amorphous In-Ga-Zn oxide (In:Ga:Zn = 1:3:6), In atom (neighbours O at 2.06, 2.09, 2.14, 2.16 and 2.33 Å; nearest metal In at 3.23 Å; 7.03 Å from the defect) at an O vacancy holding one H (charge 0; as H on metal; the missing O was bonded to 2 Ga and 1 Zn; nearest metals Ga at 1.7 Å, Zn at 2.0 Å, Ga at 2.3 Å, Zn at 3.2 Å and Ga at 3.3 Å) | HSE06 on r2SCAN geometries (remark: a learned potential made the glass; this form is never the stable one in HSE06) | net s spin on the atom (in its PAW sphere): 0.002 electrons | net p spin on the atom (in its PAW sphere): 0.002 electrons | net d spin on the atom (in its PAW sphere): 0.000 electrons
reaction Cu(hfac)(vtms)* → Cu(CF3C(O)CC(CF3)O)(vtms)* + H* on Al-terminated θ-CuAl2(001) precovered with 1.6 CH3CH(CH2)CH3 per nm², 1.83 nm² cell, hfac: hexafluoroacetylacetonate, vtms: vinyltrimethylsilane, SiC5H12 | harmonic transition-state theory on RPBE//rev-vdW-DF2 (remark: the layer has a lower arrangement that the search missed; may be too fast, as any rise to the separated fragments isn't counted) | log10 of the forward rate constant in s⁻¹ (200 °C): -13.2 | log10 of the forward rate constant in s⁻¹ (300 °C): -8.5 | log10 of the forward rate constant in s⁻¹ (400 °C): -5.2 | log10 of the reaction probability per collision from the gas (300 °C, if the layer doesn't block it): -19.5
otherwise H-covered C(001)-2×1 (diamond), reaction NH3(g) → NH2* + H* (dissociative adsorption) at the two atoms of one dimer (bare C and bare C), 1.01 nm² cell | r2SCAN+rVV10 | Bader charge of the reacting N atom at the transition state: -1.00 e | Bader charge of the reacting H atom at the transition state: 0.42 e
a-Ga-Zn-O (cation ratio Ga:Zn = 2:1), Ga atom (bonded to 4 O; 3.34 Å from the defect) at interstitial H (charge +1; as a hydroxyl; nearest metals Ga at 2.4 Å, Ga at 2.4 Å, Ga at 2.6 Å, Ga at 2.9 Å and Ga at 2.9 Å) | LAK on r2SCAN geometries (remark: such values missed their lab check; a learned potential made the glass; includes a lasting rearrangement of the glass) | quadrupole coupling C_Q of ⁷¹Ga: -17.5 MHz
Si(111) slab with I surface coverage of 1.3 atoms per square nanometre, built from the bare (2×2) surface with adatoms and rest atoms, 1.53 nm² cell | r2SCAN+rVV10 (remark: a rebuilt layer, which a real surface needn't reach; from a provisional projection) | mean ICOHP of the intact back bonds to Si before the modification (surface Si bonded to 1 I of the added atoms): -5.26 eV | mean ICOHP of the intact back bonds to Si after the modification (surface Si bonded to 1 I of the added atoms): -5.40 eV
reaction Ru(cymene)(chd)* → Ru(cyclo[C(CH(CH2)(CH3))CHCHC(CH3)CHCH])(chd)* + H* on Ru(10-15) precovered with 5.9 CO per nm², 1.69 nm² cell, chd: 1,3-cyclohexadiene, cymene: p-cymene | harmonic transition-state theory on optB88-vdW//rev-vdW-DF2 (remark: the same calculation in rev-vdW-DF2 missed its lab check on clean surfaces' barriers; any barrier to entering the layer is left out; may be too fast, as any rise to the separated fragments isn't counted) | log10 of the reaction probability per collision from the gas (300 °C, if the layer doesn't block it): 0.0
the reaction H2O2* → OOH* + H* on Ir(111) precovered with 1.9 hfac per nm², 1.61 nm² cell, hfac: hexafluoroacetylacetonate | optB88-vdW//rev-vdW-DF2 (remark: the same calculation in rev-vdW-DF2 missed its lab check on clean surfaces' barriers; an adsorbed state may be short-lived; the barrier may be far too high, as the path may not begin at the reactant's lowest pose; only an estimate, as no saddle converged; a reactant or product has no intact minimum; further bonds break past the saddle) | activation barrier from the adsorbed reactant: 0.71 eV
a-In-Zn-O (cation ratio In:Zn = 2:1), In atom (bonded to 5 O at 2.02 to 2.21 Å), defect-free, quenched sample 6 | LAK on r2SCAN geometries (remark: such values missed their lab check, which had only other elements; a learned potential made the glass) | quadrupole coupling C_Q of ¹¹⁵In: 166 MHz
rutile O2Sn (P4_2/mnm, no. 136), substitutional molybdenum on the tin site, charge +1, spin 1/2, about D2h symmetry, nucleus: O with 3 Sn at 2.06 Å, 3.61 Å from the atom with the most spin, mean of 4 alike | r2SCAN on HSE06 geometries (remark: in a test radical the isotropic part was over 25% off the all-electron value) | isotropic ¹⁷O hyperfine coupling a: -0.84 MHz | axial ¹⁷O hyperfine coupling b (A∥ = a + 2b): 0.21 MHz
In-Lu codoped zincblende AlN with 8.33% and 8.33% of the cations replaced, respectively, stress-free, one quasi-random Al40In4Lu4N48 cell | r2SCAN+rVV10 | volume per cation site: 22.40 Å³
single Pt adatom at a close-packed step on the Rh(100) surface | r2SCAN+rVV10 (remark: the program warned about an electronic state; the slab's magnetism may be an artefact) | energy at the step's foot relative to the terrace: -0.383 eV
bixbyite In2O3, substitutional iridium on the indium site, charge +3, spin 3/2, on the In site with 6 O at a mean 2.18 Å, about S6 symmetry, nucleus: In with 6 O at 2.09 to 2.38 Å, 3.4 Å from the atom with the most spin, mean of 6 alike | HSE (remark: the sign means little, as η is near 1) | quadrupole coupling eQVzz/h of ¹¹⁵In: 207 MHz | field-gradient asymmetry η: 0.93
Pt substituting for W in amorphous Ta40W35Si25, mean over sites | PBEsol on r2SCAN geometries (remark: not checked against measurements; a learned potential made the glass; only 2 sites gave a value) | substitution energy (against bulk Pt and bulk W): -1.15 eV
Ge(100)-(2×1):H with H–Ge–Ge–H dimers, surface Ge atom (bonded to 3 Ge, and to Si of the adsorbate; level with the adsorbate-free surface's top heavy atom) beside the adsorbed product of the step Ge-H* + SiH3(NiPr2) → Ge-SiH3* + HNiPr2, coverage 0.78 per nm² | r2SCAN+rVV10 (remark: the product may have lower forms) | shortest bond length Ge-Ge: 2.45 Å | longest bond length Ge-Ge: 2.50 Å | bond length Ge-Si (to the adsorbate): 2.37 Å
monoclinic Ga2O3, substitutional beryllium on the gallium site neighboring substitutional chlorine on the oxygen site, charge +1, spin 1/2, on the Ga site with 4 O at a mean 1.84 Å and the O site with 3 Ga at a mean 1.91 Å, about C1 symmetry, nucleus: Ga with 6 O at 1.91 to 2.10 Å, 2.1 Å from the atom with the most spin | HSE (remark: the isotropic part lacks core polarization) | isotropic ⁶⁹Ga hyperfine coupling a: -33.0 MHz | axial ⁶⁹Ga hyperfine coupling b (A∥ = a + 2b): -0.40 MHz
the aqueous equilibrium [As(H2PO4)(OH)2] + H3PO4 ⇌ [As(H2PO4)2(OH)] + H2O, ligand, in any protonation state: phosphate | ωB97M-V/SMD//B3LYP-D4 with 12 explicit outer waters plus a DLPNO-CCSD(T) correction found without them (remark: not checked against measurements, and ωB97M-V/SMD's mean absolute error on binding constants is 2.5 log units) | log10 of the equilibrium constant at 25 °C: -2.6